We ran r2SCAN on NaW2O6 [Cmcm] and found that its density ρ is 7.17 g cm⁻³, its crystal binding energy relative to isolated atoms is 6.02 eV/atom and its electronic density of states at the Fermi level N(E_F) is 0.133 per eV per atom. We ran r2SCAN on Fe3MnB [#221] and found that its density ρ is 6.47 g cm⁻³, its crystal binding energy relative to isolated atoms is 4.52 eV/atom and its electronic density of states at the Fermi level N(E_F) is 0.578 per eV per atom. Experiment gives AgCuSe (orthorhombic) a density of 7.909 g/cm³ (293 K, phase coexisting with Cu2Se in Ag0.4Cu1.6Se crystal, X-ray diffraction). When copper silver selenide [#63] is calculated with r2SCAN+rVV10, the density ρ is 7.39 g cm⁻³, the crystal binding energy relative to isolated atoms is 3.38 eV/atom and the electronic density of states at the Fermi level N(E_F) is 0.051 per eV per atom. We ran r2SCAN on Sr3LaCd4 [Im-3m] and found that its density ρ is 5.52 g cm⁻³, its decomposition energy (negative if stable) is -6 meV per atom, its crystal binding energy relative to isolated atoms is 2.06 eV/atom and its electronic density of states at the Fermi level N(E_F) is 0.58 per eV per atom. We ran r2SCAN on cesium hexafluoroosmate(V) [#148] and found that its density ρ is 5.09 g cm⁻³, its decomposition energy (negative if stable) is -173 meV per atom and its crystal binding energy relative to isolated atoms is 4.19 eV/atom. We ran r2SCAN+rVV10 on K2Rb5Te3 [#139] and found that its density ρ is 2.81 g cm⁻³, its crystal binding energy relative to isolated atoms is 2.40 eV/atom and its electronic density of states at the Fermi level N(E_F) is 0.088 per eV per atom. We ran r2SCAN+U on VCoO3 [#9] and found that its density ρ is 5.28 g cm⁻³ and its decomposition energy (negative if stable) is 56 meV per atom. When Nb5B12 [#166] (spin-restricted) is calculated with r2SCAN, the density ρ is 6.11 g cm⁻³, the crystal binding energy relative to isolated atoms is 6.98 eV/atom and the electronic density of states at the Fermi level N(E_F) is 0.125 per eV per atom. When SnMnTi [#129] is calculated with r2SCAN, the density ρ is 6.58 g cm⁻³, the crystal binding energy relative to isolated atoms is 3.96 eV/atom and the electronic density of states at the Fermi level N(E_F) is 0.442 per eV per atom. Experiment gives Gd2O3 (cubic, Ia-3) a density of 7.65 g/cm³ (theoretical density). When gadolinium oxide [#62] is calculated with PBE, the density ρ is 7.95 g cm⁻³, the decomposition energy (negative if stable) is 105 meV per atom and the crystal binding energy relative to isolated atoms is 6.70 eV/atom. We ran r2SCAN+U on Cr3V16O18F2 [P-1] and found that its density ρ is 5.25 g cm⁻³ and its decomposition energy (negative if stable) is 87 meV per atom. We ran r2SCAN+rVV10 on CsZnAs [P-6m2] and found that its density ρ is 5.05 g cm⁻³ and its crystal binding energy relative to isolated atoms is 2.42 eV/atom. When CuCa2As2 [#194] is calculated with r2SCAN, the density ρ is 4.29 g cm⁻³, the decomposition energy (negative if stable) is 90 meV per atom, the crystal binding energy relative to isolated atoms is 3.76 eV/atom and the electronic density of states at the Fermi level N(E_F) is 0.54 per eV per atom. When YLi3O3 [#221] is calculated with r2SCAN, the density ρ is 3.02 g cm⁻³, the decomposition energy (negative if stable) is 166 meV per atom and the crystal binding energy relative to isolated atoms is 4.98 eV/atom. When Pb2In2LuLi3 [#47] is calculated with r2SCAN, the density ρ is 7.40 g cm⁻³, the decomposition energy (negative if stable) is 112 meV per atom, the crystal binding energy relative to isolated atoms is 2.73 eV/atom and the electronic density of states at the Fermi level N(E_F) is 0.36 per eV per atom. Experiment gives BiOF (P4/nmm) a density of 9.1 g/cm³ (E0_1 type). When zavaritskite (bismuth oxyfluoride) [#129] is calculated with r2SCAN, the density ρ is 9.31 g cm⁻³, the decomposition energy (negative if stable) is -23 meV per atom and the crystal binding energy relative to isolated atoms is 3.94 eV/atom. We ran r2SCAN on Sc3Bi [Pm-3m] and found that its density ρ is 5.97 g cm⁻³, its decomposition energy (negative if stable) is 88 meV per atom, its crystal binding energy relative to isolated atoms is 4.00 eV/atom and its electronic density of states at the Fermi level N(E_F) is 0.70 per eV per atom. We ran r2SCAN on Ti3Ge [Pm-3m] and found that its density ρ is 5.62 g cm⁻³, its crystal binding energy relative to isolated atoms is 4.90 eV/atom and its electronic density of states at the Fermi level N(E_F) is 0.838 per eV per atom. We ran HSE06 on Lu3CN [#156] and found that its density ρ is 10.24 g cm⁻³ and its decomposition energy (negative if stable) is 41 meV per atom. As measured, Mn3Al2Ge3O12 (Ia-3d) has a density of 4.96 g/cm³ (garnet, X-ray density). We ran r2SCAN+U on Mn3Al2Ge3O12 [Ia-3d] and found that its density ρ is 4.96 g cm⁻³ and its decomposition energy (negative if stable) is -13 meV per atom. When Al8Fe4Ta [#139] is calculated with r2SCAN, the density ρ is 5.78 g cm⁻³, the crystal binding energy relative to isolated atoms is 4.52 eV/atom and the electronic density of states at the Fermi level N(E_F) is 0.42 per eV per atom. We ran r2SCAN on sodium zinc antimonide [#186] and found that its density ρ is 5.16 g cm⁻³, its decomposition energy (negative if stable) is 6 meV per atom and its crystal binding energy relative to isolated atoms is 2.11 eV/atom. We ran r2SCAN+rVV10 on CsSnI3 [Cmcm] (no spin) and found that its density ρ is 4.81 g cm⁻³ and its crystal binding energy relative to isolated atoms is 2.78 eV/atom. We ran r2SCAN on Cu2HfSi2 [#139] (spin-restricted) and found that its density ρ is 8.57 g cm⁻³, its crystal binding energy relative to isolated atoms is 5.09 eV/atom and its electronic density of states at the Fermi level N(E_F) is 0.209 per eV per atom.